Calculated properties

With HSE06@PBE, we obtain for orthorhombic AgInAsCl (I2₁2₁2₁, #24) ((001)-plane biaxial strain: +2%, cell clamped out of plane) a calculated smallest direct gap of 1.192 eV.
With GGA-PBE, we obtain for hexagonal ordered ZnS₀.₅Se₀.₅ (P6₃mc, #186) a calculated smallest direct gap of 1.373 eV.